With DFT-r2SCAN, we obtain for SnIrSe (P21/c) an rms displacement u_rms of Se along [100] at T = 298 K of 0.064 Å, a b-axis RMS displacement of Se at 298 K of 0.062 Å and an rms vibrational amplitude of selenium in the c direction at 298 K of 0.063 Å.
Calculations on Ni3Sn-type InTi₃ with DFT-r2SCAN yield an rms vibrational amplitude of titanium in the c direction at 298 K of 0.075 Å, a root-mean-square displacement of titanium perpendicular to the c axis at 298 K of 0.079 Å, an rms vibrational amplitude of indium in the c direction at 298 K of 0.074 Å and a root-mean-square displacement of indium perpendicular to the c axis at 298 K of 0.070 Å.
Calculations on Zr2Ge (P-62m) with DFT-r2SCAN yield an rms vibrational amplitude of zirconium in the c direction at 298 K of 0.068 Å, a root-mean-square displacement of zirconium perpendicular to the c axis at 298 K of 0.066 Å, an rms vibrational amplitude of germanium in the c direction at 298 K of 0.075 Å and a root-mean-square displacement of germanium perpendicular to the c axis at 298 K of 0.072 Å.
With DFT-r2SCAN, we obtain for Si₂BP (I4̄2d) an rms vibrational amplitude of silicon in the c direction at 298 K of 0.064 Å, a root-mean-square displacement of silicon perpendicular to the c axis at 298 K of 0.065 Å, an rms vibrational amplitude of boron in the c direction at 298 K of 0.067 Å, a root-mean-square displacement of boron perpendicular to the c axis at 298 K of 0.069 Å, an rms vibrational amplitude of phosphorus in the c direction at 298 K of 0.064 Å and a root-mean-square displacement of phosphorus perpendicular to the c axis at 298 K of 0.063 Å.
Calculations on CaSnRuO6 (P-31c) with DFT-r2SCAN yield an rms vibrational amplitude of calcium in the c direction at 298 K of 0.083 Å, a root-mean-square displacement of calcium perpendicular to the c axis at 298 K of 0.093 Å, an rms vibrational amplitude of tin in the c direction at 298 K of 0.097 Å, a root-mean-square displacement of tin perpendicular to the c axis at 298 K of 0.071 Å, an rms vibrational amplitude of ruthenium in the c direction at 298 K of 0.088 Å and a root-mean-square displacement of ruthenium perpendicular to the c axis at 298 K of 0.067 Å.
Calculations on BaSrZnP2 (Cmc21) with r2SCAN+rVV10 yield an rms displacement u_rms of Ba along [100] at T = 298 K of 0.098 Å, a b-axis RMS displacement of Ba at 298 K of 0.099 Å, an rms vibrational amplitude of barium in the c direction at 298 K of 0.121 Å, an rms displacement u_rms of Sr along [100] at T = 298 K of 0.090 Å, a b-axis RMS displacement of Sr at 298 K of 0.104 Å and an rms vibrational amplitude of strontium in the c direction at 298 K of 0.089 Å.
With r2SCAN+U, we obtain for MoGaCa₂O₆ (P2₁/c) an rms displacement u_rms of Mo along [100] at T = 298 K of 0.055 Å, a b-axis RMS displacement of Mo at 298 K of 0.054 Å, an rms vibrational amplitude of molybdenum in the c direction at 298 K of 0.054 Å, an rms displacement u_rms of O along [100] at T = 298 K of 0.080 Å, a b-axis RMS displacement of O at 298 K of 0.079 Å and an rms vibrational amplitude of oxygen in the c direction at 298 K of 0.079 Å.
Calculations on Ag3InGa2Se6 (I-4) with r2SCAN+rVV10 yield an rms vibrational amplitude of selenium in the c direction at 298 K of 0.151 Å and a root-mean-square displacement of selenium perpendicular to the c axis at 298 K of 0.130 Å.
With DFT-r2SCAN, we obtain for Sn₅O₁₀P₂ (P1̄) an rms displacement u_rms of Sn along [100] at T = 298 K of 0.126 Å, a b-axis RMS displacement of Sn at 298 K of 0.127 Å, an rms vibrational amplitude of tin in the c direction at 298 K of 0.143 Å, an rms displacement u_rms of P along [100] at T = 298 K of 0.125 Å, a b-axis RMS displacement of P at 298 K of 0.111 Å and an rms vibrational amplitude of phosphorus in the c direction at 298 K of 0.118 Å.
Calculations on BiSb₃Te₆ (R3m) with r2SCAN+rVV10 yield an rms vibrational amplitude of bismuth in the c direction at 298 K of 0.141 Å, a root-mean-square displacement of bismuth perpendicular to the c axis at 298 K of 0.108 Å, an rms vibrational amplitude of antimony in the c direction at 298 K of 0.145 Å, a root-mean-square displacement of antimony perpendicular to the c axis at 298 K of 0.112 Å, an rms vibrational amplitude of tellurium in the c direction at 298 K of 0.119 Å and a root-mean-square displacement of tellurium perpendicular to the c axis at 298 K of 0.102 Å.
With r2SCAN+rVV10, we obtain for ThBaBr₆ (Pmma) an rms displacement u_rms of Ba along [100] at T = 298 K of 0.107 Å, a b-axis RMS displacement of Ba at 298 K of 0.109 Å, an rms vibrational amplitude of barium in the c direction at 298 K of 0.161 Å, an rms displacement u_rms of Th along [100] at T = 298 K of 0.101 Å, a b-axis RMS displacement of Th at 298 K of 0.094 Å and an rms vibrational amplitude of thorium in the c direction at 298 K of 0.119 Å.
With r2SCAN+U, we obtain for Na₂Ni(SeO₄)₂·2H₂O (P1̄) an rms displacement u_rms of H along [100] at T = 298 K of 0.175 Å, a b-axis RMS displacement of H at 298 K of 0.173 Å, an rms vibrational amplitude of hydrogen in the c direction at 298 K of 0.151 Å, an rms displacement u_rms of Se along [100] at T = 298 K of 0.081 Å, a b-axis RMS displacement of Se at 298 K of 0.090 Å and an rms vibrational amplitude of selenium in the c direction at 298 K of 0.090 Å.